Task: estimate the PBEsol on r2SCAN+rVV10 geometries result for a freestanding (001)-oriented tetragonal Hf₀.₅Zr₀.₅O₂ (P42/nmc) thin film with a thickness of 6 cation layers (indexed on a 3.6 × 3.6 × 5.2 Å cell, Hf and Zr in alternate planes, in-plane lattice relaxed, with areas as cut, bare) (remark: not checked against measurements; the film left that phase as it relaxed, and what it became depends on the search).
Answer: slab energy in excess of the bulk crystal divided by the total area of both surfaces 0.906 J/m², relative energy with the bulk monoclinic (P21/c) phase set to zero 348.2 meV per cation and size of the vacuum-level shift from one face to the other 0.00 eV

Task: estimate the r2SCAN on r2SCAN+rVV10 geometries result for a freestanding ZrO₂ membrane with (101) faces and 8 cation layers, derived from the polar oIII polymorph (Pca2_1) (P ∥ c, 2 × (O → 2 F) per face, 37 Å² cell) (remark: not checked against measurements; includes the effect of the field from its faces' net charge; it may have no barrier to the lower form; only metastable).
Answer: area-normalized excess energy ΔE/2A (average of both faces, relative to the crystal and free HF and H₂O at 0 K) -0.308 J/m², ΔE vs. bulk m-phase (P21/c) and free HF and H₂O at 0 K -39.2 meV per cation and reaction energy relative to the bare film per O replaced by 2 F, consuming HF and releasing H₂O (negative if favorable) -2.557 eV